Computed values

Crystal & Symmetry & Case & Method & V/N [A^3/atom] \\
\hline
monoclinic In$_3$Ga$_2$Al$_3$P$_8$ & Cm, No. 8 & +0.75% biaxial strain in the (001) plane & DFT (PBEsol) & 22 \\
rhombohedral ZnSnO$_3$ & R32, No. 155 & - & PET-OMAD-S (machine-learned potential) & 11 \\